Crystal, Theory, Remark, Result
amorphous Be0.5Hf0.5O0.91N0.39 on Si, r2SCAN with hybrid band edges, a learned potential made the glass; this method failed its lab check, CBO (Be0.5Hf0.5O0.91N0.39 relative to Si) 1.34 eV; VBO (Si relative to Be0.5Hf0.5O0.91N0.39) 2.327 eV
rhombohedral Ni3Se2 (10-11) on top of cubic GeTe (100), r2SCAN+rVV10 with HSE06 band edges, this method failed a lab check: a barrier's change between two metals on one substrate, Schottky barrier height for electrons 0.11 eV; Schottky barrier height for holes 0.17 eV
Ti2Ga on ZnO(0001), r2SCAN with HSE06 band edges, this method failed its lab check, Schottky barrier height for electrons -1.00 eV; Schottky barrier height for holes 3.50 eV
NbPd3 on InP(001), r2SCAN with HSE06 band edges, this method failed its lab check, Schottky barrier height for electrons 0.37 eV; Schottky barrier height for holes 0.97 eV
Ni3Sb on AlSb(001), r2SCAN with HSE06 band edges, this method failed its lab check, Schottky barrier height for electrons 0.92 eV; Schottky barrier height for holes 0.65 eV
1T'-MoTe2 (001) on top of rhombohedral Y6WO12 (11-20), r2SCAN+rVV10 with HSE06 band edges, this method failed a lab check: a barrier's change between two metals on one substrate, Schottky barrier height for electrons 3.26 eV; Schottky barrier height for holes 1.16 eV
CdTe (110)/V2B3 interface, r2SCAN with HSE06 band edges, this method failed its lab check, Schottky barrier height for electrons 0.00 eV; Schottky barrier height for holes 1.24 eV
Al(111) on In2O3(110) (bixbyite structure), r2SCAN+rVV10 with HSE06 band edges, -, Schottky barrier height for electrons -0.45 eV
cubic ScPt3 (110) on top of cubic CrN (100), r2SCAN+rVV10 with HSE06 band edges, this method failed a lab check: a barrier's change between two metals on one substrate, Schottky barrier height for electrons 0.37 eV; Schottky barrier height for holes 1.25 eV
Fd-3m YNi2(110) on Pm-3m K3AuO(110), r2SCAN+rVV10 with HSE06 band edges, this method failed a lab check: a barrier's change between two metals on one substrate, Schottky barrier height for electrons 0.00 eV; Schottky barrier height for holes 1.41 eV
6H-SiC (000-1)/TaNi2Ga interface, r2SCAN with HSE06 band edges, this method failed its lab check, Schottky barrier height for electrons 1.01 eV; Schottky barrier height for holes 1.90 eV
MAX-phase Ti2AlN (0001) on top of orthorhombic Sb2S3 (101), r2SCAN+rVV10 with HSE06 band edges, this method failed a lab check: a barrier's change between two metals on one substrate, Schottky barrier height for electrons 1.08 eV; Schottky barrier height for holes 0.70 eV
NbS on 6H-SiC(0001), r2SCAN with HSE06 band edges, this method failed its lab check, Schottky barrier height for electrons -0.41 eV; Schottky barrier height for holes 3.32 eV
InGaP2 (001)/YIr interface, r2SCAN with HSE06 band edges, this method failed its lab check, Schottky barrier height for electrons 0.49 eV; Schottky barrier height for holes 1.24 eV
amorphous Al2Si2O7 on Ge, r2SCAN with hybrid band edges, a learned potential made the glass; this method failed its lab check, CBO (Al2Si2O7 relative to Ge) 4.314 eV; VBO (Ge relative to Al2Si2O7) 3.623 eV
YGa2 on InP(110), r2SCAN with HSE06 band edges, this method failed its lab check, Schottky barrier height for electrons 0.20 eV; Schottky barrier height for holes 1.14 eV
4H-SiC (000-1)/Hf3Rh5 interface, r2SCAN with HSE06 band edges, this method failed its lab check, Schottky barrier height for electrons 1.25 eV; Schottky barrier height for holes 1.88 eV
monolayer ZrSe2 supported on TiTe2, r2SCAN+rVV10 with HSE06 band edges, "this method failed a lab check: a barrier's change between two contacts, against spectra", Schottky barrier height for electrons 0.276 eV; Schottky barrier height for holes 0.767 eV
fcc Pd (111) on top of monoclinic Y2SiO5 (11-1), r2SCAN+rVV10 with HSE06 band edges, this method failed a lab check: a barrier's change between two metals on one substrate, Schottky barrier height for electrons 3.60 eV; Schottky barrier height for holes 2.96 eV
amorphous Al0.9Be0.1O0.88N0.38 on GaN, r2SCAN with hybrid band edges, a learned potential made the glass; this method failed a lab check: barrier for electrons, CBO (Al0.9Be0.1O0.88N0.38 relative to GaN) 2.092 eV
cubic Fe (110) on top of SiO2 (100) [P41212], r2SCAN+rVV10 with HSE06 band edges, this method failed a lab check: a barrier's change between two metals on one substrate, Schottky barrier height for electrons 3.32 eV; Schottky barrier height for holes 4.24 eV
TiSi2 (001) [Fddd] on top of hexagonal Ba4Ta2O9 (0001), r2SCAN+rVV10 with HSE06 band edges, this method failed a lab check: a barrier's change between two metals on one substrate, Schottky barrier height for electrons 4.65 eV; Schottky barrier height for holes 0.95 eV
β-Ga2O3 (100)/ScNi2Ga interface, r2SCAN with HSE06 band edges, this method failed its lab check, Schottky barrier height for electrons -0.01 eV; Schottky barrier height for holes 4.20 eV
cubic TiC (100) on top of tetragonal PrOBr (001), r2SCAN+rVV10 with HSE06 band edges, this method failed a lab check: a barrier's change between two metals on one substrate; 4f levels left out, Schottky barrier height for electrons 2.04 eV; Schottky barrier height for holes 3.33 eV